DFT results

Crystal; Space group; Case; Theory; Remark; Result
MgSc₃S; Pm-3m; Mn incorporated on the Mg sublattice (Mn_Mg), substituted fraction x = 1/8; r²SCAN; doubtful; N(E) within ~0.4 eV of EF 0.720 states/eV per atom
SrCa₂Zn₂Ga₇; R-3m; -; PET-OMat-S (machine-learned potential); -; V/N 21 Å³/atom
Sc4Te5Se; C2; -; HSE; -; "average distance from Te to its 4 nearest neighbors 2.914 Å; average distance from Se to its 4 nearest neighbors 2.752 Å"
Hf₄GaAsN₂; P-6m2; neutral Ga-on-Hf antisite (Ga_Hf) (site 1 of 2), 32-atom supercell; MS-PBEl; -; N(E) within ~0.4 eV of EF 0.327 states/eV per atom
Ca₃MgO₄; Pmmm; Au incorporated on the Mg sublattice (Au_Mg), substituted fraction x = 1/4; r2SCAN+D3(BJ); -; "calculated widest DOS gap near the Fermi level EF 1.602 eV; calculated gap between the highest occupied and lowest unoccupied levels 0.707 eV"
Ta₂Ge; I4/mcm; neutral interstitial N (Nᵢ), 24-atom supercell, Ta-rich conditions; HSE; doubtful: it includes the strain energy of another functional's geometry; defect formation enthalpy ΔHf -0.2 eV
ordered Hf₀.₃₇₅Zr₀.₆₂₅N; P-1; S incorporated on the N sublattice (S_N) (site 2 of 4), substituted fraction x = 1/16; HSE; -; N(E) within ~0.4 eV of EF 0.250 states/eV per atom
Ta2NbVN4; P-6m2; (11-20) surface, 4.3 Å film; r²SCAN; -; "average nearest-neighbour interatomic distance 2.052 Å; vertical distance between the film's topmost and bottommost nuclei 2.826 Å; minimum atomic pair distance r_min 1.967 Å"
MgPt₂Zn₂Ga₂; R-3m; (11-20)-oriented surface, 6.5 Å thick film; r²SCAN; -; N(E) within ~0.2 eV of EF 0.382 states/eV per atom
TaNb₄Fe; C2/m; -; r²SCAN; -; "density 9.923 g/cm³; average nearest-neighbour interatomic distance 2.761 Å; unit-cell parameter a 10.27 Å; lattice constant b 3.274 Å; c-axis lattice parameter 6.401 Å; interaxial angle β in the conventional cell 108.8 degrees"
Nb₂Ru; -; slab cut parallel to the (001) plane, thickness ≈ 10 Å; GGA-PBEsol; -; "unit-cell parameter a 3.186 Å; average nearest-neighbour interatomic distance 2.680 Å; out-of-plane distance between the outermost atoms 7.679 Å"
YRh2Sn; P63/mmc; neutral Y vacancy, 32-atom cell; r²SCAN; -; N(E) within ~0.4 eV of EF 0.688 states/eV per atom